Calculated properties

When Fe₆Co₅Ni [P-3m1] is calculated with r2SCAN, the E_form is -0.2 eV atom⁻¹.
When YZn₂Ga [P6₃/mmc] is calculated with r2SCAN, the E_form is -0.4 eV atom⁻¹.
We ran AM05 on Zr₅Se₃S [Cm] (remark: doubtful: it includes the strain energy of another functional's geometry) and found that its E_form is -1.3 eV atom⁻¹.
We ran r2SCAN+D3(BJ) on an isolated sheet of ordered GaTe₀.₅Se₀.₅ [Pnma] (1 layer thick) and found that its E_form is -0.5 eV atom⁻¹.
When IrSn₂ [Fm-3m] is calculated with r2SCAN, the E_form is -0.3 eV atom⁻¹.
We ran PBEsol on Au₂Cu₃ [Immm] and found that its E_form is 0.0 eV atom⁻¹.
We ran PET-MAD-S 1.6 (machine-learned potential) on W₃ZrS₆Te₂ [Imm2] (remark: doubtful: it includes the strain energy of another functional's geometry) and found that its E_form is -0.9 eV atom⁻¹.
We ran vdW-DF-cx on HgIrCl6 [C2] (remark: doubtful) and found that its E_form is -0.8 eV atom⁻¹.
We ran HSE06 on Sc₃Ti₅N₈ [R-3m] and found that its E_form is -1.9 eV atom⁻¹.
When Zr₂Ta₃Ge₄ [P2₁/c] is calculated with BEEF-vdW (remark: doubtful: it includes the strain energy of another functional's geometry), the E_form is -0.6 eV atom⁻¹.
We ran PET-MAD-S 1.6 (machine-learned potential) on ordered Sc₅Ag₄Sn₀.₅Si₀.₅ [I4/mmm] and found that its E_form is -0.3 eV atom⁻¹.
We ran MACE-MPA-0 (machine-learned potential) on Sr₄Au₂O [I4/mmm] and found that its E_form is -1.2 eV atom⁻¹.
We ran r2SCAN on ordered Hf₂.₅Ti₀.₅MoC₂N₂ [C2] and found that its E_form is -1.3 eV atom⁻¹.
We ran r2SCAN+rVV10 on an isolated sheet of SnZnSeTe [P6₃mc] (1 layer thick) and found that its E_form is -0.3 eV atom⁻¹.
We ran PBEsol on MgCu₂SnSe₄ [P-42m] and found that its E_form is -0.5 eV atom⁻¹.
We ran r2SCAN on Cs₂CdNiF₆ [Fm-3m] (remark: not the ground state) and found that its E_form is -2.6 eV atom⁻¹.
When calcium hafnate [R-3] is calculated with r2SCAN+D3(BJ)-ATM, the E_form is -3.7 eV atom⁻¹. When CaHfO3 (Pnma) is measured, the formation enthalpy is -433 kcal/mol (298 K).
When Ti₂Cr₂CuTe₈ [Imm2] is calculated with r2SCAN, the E_form is -0.6 eV atom⁻¹.
We ran SevenNet-0 (machine-learned potential) on Fe₅Ge [P-3m1] and found that its E_form is -0.1 eV atom⁻¹.
We ran r2SCAN on PbFe₂SnO₆ [Pmn2₁] (remark: not the ground state; doubtful: it includes the strain energy of another functional's geometry) and found that its E_form is -1.5 eV atom⁻¹.
When Pd₃PtP₂Te₆ [P-3m1] is calculated with PBEsol, the E_form is -0.3 eV atom⁻¹.
We ran MACE-MPA-0 (machine-learned potential) on PdPt₂Zn₂O₈ [C2] and found that its E_form is -0.9 eV atom⁻¹.
We ran SevenNet-0 (machine-learned potential) on Cr12Co3Ru [Fm-3] and found that its E_form is -0.1 eV atom⁻¹.
We ran MS-PBEl on Cs2TeO2F4 [C2/m] (remark: doubtful: it includes the strain energy of another functional's geometry) and found that its E_form is -2.0 eV atom⁻¹.
We ran PBEsol on Sc₄WRu₅ [P4/mmm] and found that its E_form is -0.4 eV atom⁻¹.
We ran r2SCAN on RaPo [Fm-3m] and found that its E_form is -1.8 eV atom⁻¹.
When MgTi2Ga2 [P4/mbm] is calculated with r2SCAN, the E_form is -0.4 eV atom⁻¹.
When Li₃AgLu₄Te₈ [P-3m1] is calculated with r2SCAN, the E_form is -1.4 eV atom⁻¹.
We ran HSE06 on Y₅N [R-3m] (remark: doubtful: it includes the strain energy of another functional's geometry) and found that its E_form is -0.5 eV atom⁻¹.
When Ca₂GeP₂ [Cmc2₁] is calculated with WC (remark: doubtful: it includes the strain energy of another functional's geometry), the E_form is -0.9 eV atom⁻¹.
When Mo4Se3Te5 [Cm] is calculated with LDA (remark: doubtful: it includes the strain energy of another functional's geometry), the E_form is -0.4 eV atom⁻¹.
When ScTeSe [Cmcm] is calculated with HSE06, the E_form is -1.4 eV atom⁻¹.